First-principles data

Formula & Symmetry & Case & Theory & Remark & Result \\
\hline
Na2ZrF6 & P-62m & - & r2SCAN+D3(BJ)-ATM & doubtful & directionally averaged hole effective mass (harmonic mean) 4.988 m0 \\
Li2KF3 & I4/mmm & - & DFT-r2SCAN & - & E_f -3.12 eV atom⁻¹ \\
Ag2Na4BrCl5 & Cmmm & - & DFT-PBEsol & - & electron band mass 0.34 m0 \\
Al5As3Se3 & Pmm2 & - & PET-MAD-S 1.6 (machine-learned potential) & - & E_f -0.79 eV atom⁻¹ \\
Ba2SbAsO6 & Fm-3m & - & DFT-HSE06 & - & mass density 6.766 g/cm³; a 8.228 Å; average bond length from Sb to its 6 closest atoms 2.245 Å \\
Al3GaN3As & Amm2 & - & DFT-PBEsol & - & E_f -0.74 eV atom⁻¹ \\
Ti3ZrHf2N6 & C2/m & at 12 GPa & PBEsol+DMFT & - & largest lasting magnetic moment of any d shell in the paramagnetic regime 0.107 μ_B; largest instantaneous d-shell magnetic moment 1.433 μ_B; ratio of the quasiparticle effective mass to the band mass 1.135 \\
Sr2GeO4 & I4/mmm & +1.5% biaxial strain in the (001) plane & DFT-PBEsol & without LO-TO splitting & highest-frequency Γ mode without LO–TO splitting 570 cm⁻¹ \\